Simulation summary

A (110) slab of Al$_2$TeO$_6$ (P4$_2$/mnm) was studied in r2SCAN+rVV10, where its surface energy equals 1.82 J/m². Within r2SCAN, La$_3$AlN (P6$_3$/mmc) is found to have a volume of 26.6 Å³ per atom. HfZrMnFeSi2 (Pmc21) was studied in r2SCAN, where its shear modulus equals 97 GPa and its Young's modulus equals 236 GPa. Ge$_2$Si$_5$H$_2$ (Aem2) was studied in r2SCAN+D4, where its bulk modulus equals 26 GPa. Within r2SCAN, GeAs (Cmce) is found to have a density of 4.30 g/cm³, an energy above competing phases of 12 meV/atom and a cohesive energy of 3.42 eV/atom. As measured, GeAs (tetragonal high-pressure phase (distorted NaCl), quenched, I4mm) has a density of 6.1 g/cm³ (X-ray density). Within r2SCAN+U, Tl$_2$WO$_6$ (P321) is found to have a density of 9.53 g/cm³. KW$_6$N$_9$ (P-62m) was studied in r2SCAN, where its net magnetic moment equals 0.00 μB per atom. Pt$_2$TiAl (P6$_3$/mmc) was studied in r2SCAN, where its net magnetic moment equals 0.00 μB per atom. Within r2SCAN, Cu$_2$GaAlO$_4$ (P-3m1) is found to have a net magnetic moment of 0.00 μB per atom. Within the study of a defect (r2SCAN, against HSE06's band edges), Cl at an interstitial site in akimotoite (MgSiO$_3$) (R-3) is found to have a defect's formation energy in mid-gap, under the growth that favours it of 9.48 eV and a mid-gap cost of interstitial Cl from its element of 8.28 eV. CsSbSe3 (P21) was studied in HSE06, where its calculated band gap equals 1.98 eV. CsZnPH$_4$Br$_4$ (Pnma) was studied in r2SCAN, where its density equals 3.36 g/cm³ and its cohesive energy equals 2.64 eV/atom. Within r2SCAN, Li$_6$Ga$_5$N$_7$ (R3m) is found to have a formation energy of -0.59 eV per atom. Within HSE06, KNb$_5$O$_8$ (P4/m) is found to have a calculated band gap of 0.00 eV. Within r2SCAN, Cu21Mn3Si3O12(PO4)5 (P1) is found to have a largest atomic moment of 3.97 μB, a magnetisation of 0.00 T and a lead of parallel spins over the best other order of -8 meV per magnetic atom. A (0001) slab of Zr$_4$Pt$_{13}$Au$_3$ (P-3m1) was studied in PBEsol, where its work function equals 5.13 eV. HfPd (Pnma) was studied in r2SCAN, where its mean energy of a set of vacancies equals 1.99 eV. Ni$_3$Cr$_2$O$_6$ (C2/m) was studied in r2SCAN+U, where its formation energy equals -1.69 eV per atom. LiVO3 (Pnma) was studied in r2SCAN, where its density equals 3.00 g/cm³, its energy above competing phases equals 56 meV/atom and its cohesive energy equals 5.43 eV/atom. When LiVO3 (C2/c) is measured, the density is 3.005 g/cm³ (single crystal, Archimedes). NaTa(BO$_3$)$_2$ (R-3) was studied in HSE06, where its calculated band gap equals 5.71 eV. The (110) surface of GeP2N4 (Pna21) was studied in r2SCAN+rVV10, where its ionization potential equals 5.99 eV. Within PBEsol, with faces that a learned potential relaxed and DFT didn't, Zr$_3$GeO$_8$ (I-42m) is found to have a formation energy of a 5 nm particle, from slabs that a learned potential relaxed and DFT didn't of -2.932 eV per atom. Within HSE06, BeWN$_2$ (R3m) is found to have a calculated band gap of 1.88 eV. Mg$_5$InAl$_9$Te$_{20}$ (I-4) was studied in HSE06, where its calculated band gap equals 2.78 eV.